PET-MAD-S 1.6 (machine-learned potential) gives substitutional antimony on the selenium site (Sb(Se)) (next to 1 Pt and 2 Ti) in PtS2Se2Ti (Pm) (on 1 of 8 sublattice sites) (remark: doubtful: it includes the strain energy of another functional's geometry) a substitution energy of 1.19 eV. SCAN0 predicts that GeO4Ti (P2/c) has a calculated widest gap near the Fermi level of 5.019 eV and a calculated gap between filled and empty levels of 5.019 eV.